Computed values

When hexagonal TiCsI3 (space group P6_3/mmc, No. 194) (under biaxial strain of +1% in the (10-10) plane) is calculated with MS-PBEl, the density of states within about 0.2 eV of the Fermi level is 0.812 states/eV per atom, the spin polarisation near the Fermi level is 100 % and the largest spin moment on one atom is 1.558 μB.

When monoclinic MnTiTe4 (space group C2/m, No. 12) is calculated with MS0, the density of states within about 0.2 eV of the Fermi level is 0.384 states/eV per atom, the spin polarisation near the Fermi level is 57.95 % and the largest spin moment on one atom is 3.582 μB.

We ran r²SCAN+rVV10 on Pt3SSe5 (space group Cm) and found that its density of states within about 0.2 eV of the Fermi level is 0.063 states/eV per atom.

We ran DFT-PBEsol on C49 zirconium disilicide (at 10 GPa) and found that its density of states within about 0.2 eV of the Fermi level is 0.192 states/eV per atom.

When monoclinic In2Ca3Ge4 (space group C2/m, No. 12) is calculated with MS-B86bl, the density of states within about 0.2 eV of the Fermi level is 0.181 states/eV per atom.

When Nb2Ru (space group P-3m1) is calculated with WC, the density of states within about 0.2 eV of the Fermi level is 0.492 states/eV per atom.

When rhombohedral Ga3Zn3Hf (space group R-3m, No. 166) (under biaxial strain of -1% in the (0001) plane) is calculated with r²SCAN+SOC, the density of states within about 0.2 eV of the Fermi level is 0.245 states/eV per atom, the energy relative to the unstrained cell is 2.628 meV/atom and the mean in-plane stress, positive in tension is -2.449 GPa.

We ran DFT-r2SCAN on cubic MoScBa2O6 (space group Fm-3m, No. 225) and found that its density of states within about 0.2 eV of the Fermi level is 0.313 states/eV per atom.

When TiMo3 (space group R-3m) (+3% biaxial strain in the (11-20) plane) is calculated with LAK, the density of states within about 0.2 eV of the Fermi level is 0.769 states/eV per atom and the mean Fermi velocity is 5.326 10⁵ m/s.

When tetragonal UGeSe (space group I4/mmm, No. 139) is calculated with DFT-r2SCAN, the density of states within about 0.2 eV of the Fermi level is 0.920 states/eV per atom, the spin polarisation near the Fermi level is 77.72 % and the largest spin moment on one atom is 2.160 μB. Experiment gives it an ordered moment of 0.3 μB (UGeTe type, for U).

We ran WC on tetragonal NbZr2Sb (space group P4/mmm, No. 123) and found that its density of states within about 0.2 eV of the Fermi level is 0.624 states/eV per atom and its mean Fermi velocity is 3.965 10⁵ m/s.

When tetragonal GaNi5P (space group P4/mmm, No. 123) (under biaxial strain of -0.8% in the (100) plane) is calculated with DFT-HSE06, the density of states within about 0.2 eV of the Fermi level is 0.097 states/eV per atom, the energy relative to the unstrained cell is 1.422 meV/atom and the mean in-plane stress, positive in tension is -2.579 GPa.

When tetragonal InFe2Zr (space group P4/mmm, No. 123) is calculated with LDA (VWN), the density of states within about 0.2 eV of the Fermi level is 1.145 states/eV per atom, the mean Fermi velocity is 1.693 10⁵ m/s, the spin polarisation near the Fermi level is -75.36 % and the largest spin moment on one atom is 0.579 μB.

When hexagonal AlPd2Y (space group P6_3/mmc, No. 194) is calculated with vdW-DF2, the density of states within about 0.2 eV of the Fermi level is 0.545 states/eV per atom.

When tetragonal TlGaFe6 (space group P4/mmm, No. 123) (under biaxial strain of -1.5% in the (001) plane) is calculated with DFT-HSE06, the density of states within about 0.2 eV of the Fermi level is 0.370 states/eV per atom, the spin polarisation near the Fermi level is -33.56 % and the largest spin moment on one atom is 2.951 μB.

We ran DFT-PBEsol on Sc3Co4Zn (space group R-3m) and found that its density of states within about 0.2 eV of the Fermi level is 0.511 states/eV per atom.

When hexagonal Pd2ZrZn (space group P6_3/mmc, No. 194) is calculated with WC, the density of states within about 0.2 eV of the Fermi level is 0.538 states/eV per atom.

When monoclinic PtNiNb2 (space group P2/m, No. 10) (under biaxial strain of +1.5% in the (001) plane) is calculated with DFT-r2SCAN, the density of states within about 0.2 eV of the Fermi level is 0.950 states/eV per atom, the energy relative to the unstrained cell is 7.409 meV/atom and the mean in-plane stress, positive in tension is 5.241 GPa.

We ran DFT-PBEsol on orthorhombic Pt3NbTi2 (space group Amm2, No. 38) and found that its density of states within about 0.2 eV of the Fermi level is 0.841 states/eV per atom.

We ran DFT-r2SCAN on InB4P4Sb (space group Imm2) and found that its density of states within about 0.2 eV of the Fermi level is 0.060 states/eV per atom.

We ran DFT-PBEsol on monoclinic Pt5Co (space group C2/m, No. 12) and found that its density of states within about 0.2 eV of the Fermi level is 1.264 states/eV per atom, its spin polarisation near the Fermi level is -27.83 % and its largest spin moment on one atom is 2.139 μB.

When rhombohedral ZnCu2RuSc4 (space group R-3m, No. 166) (keeping the Sc4RuPd2Zn lattice) is calculated with DFT-HSE06, the density of states within about 0.2 eV of the Fermi level is 0.523 states/eV per atom.

When rock-salt indium antimonide is calculated with WC, the density of states within about 0.2 eV of the Fermi level is 0.641 states/eV per atom and the mean Fermi velocity is 9.990 10⁵ m/s.

We ran DFT-PBEsol on cubic Pt3Mo (space group Pm-3m, No. 221) (under biaxial strain of -1.5% in the (001) plane) and found that its density of states within about 0.2 eV of the Fermi level is 1.190 states/eV per atom, its spin polarisation near the Fermi level is 10.15 %, its largest spin moment on one atom is 1.067 μB, its energy relative to the unstrained cell is 7.700 meV/atom and its mean in-plane stress, positive in tension is -5.440 GPa.

We ran r²SCAN+D3(BJ) on rhombohedral GaTa2Se2 (space group R-3m, No. 166) and found that its density of states within about 0.2 eV of the Fermi level is 0.426 states/eV per atom.

When tetragonal IrRhBaSi2 (space group I-4m2, No. 119) is calculated with DFT-r2SCAN, the density of states within about 0.2 eV of the Fermi level is 0.230 states/eV per atom.

When rhombohedral titanium diboride (space group R-3m, No. 166) is calculated with rMS-RPBEl, the density of states within about 0.2 eV of the Fermi level is 0.349 states/eV per atom.

When monoclinic Nb2CuSe6 (space group C2/m, No. 12) is calculated with r²SCAN+rVV10, the density of states within about 0.2 eV of the Fermi level is 0.380 states/eV per atom.

We ran r²SCAN+SOC on tetragonal Al5NiPtRu3 (space group P4mm, No. 99) and found that its density of states within about 0.2 eV of the Fermi level is 0.384 states/eV per atom.

When orthorhombic Au2Pt3Ti (space group Cmmm, No. 65) is calculated with DFT-PBEsol, the density of states within about 0.2 eV of the Fermi level is 0.481 states/eV per atom.

We ran DFT-PBEsol on cubic Ge7C (space group P-43m, No. 215) (under biaxial strain of +1.6% in the (111) plane) and found that its density of states within about 0.2 eV of the Fermi level is 0.098 states/eV per atom, its energy relative to the unstrained cell is 5.524 meV/atom and its mean in-plane stress, positive in tension is 2.786 GPa.

We ran DFT-PBEsol on tetragonal InNi2Nb2 (space group P4/mbm, No. 127) and found that its density of states within about 0.2 eV of the Fermi level is 0.867 states/eV per atom.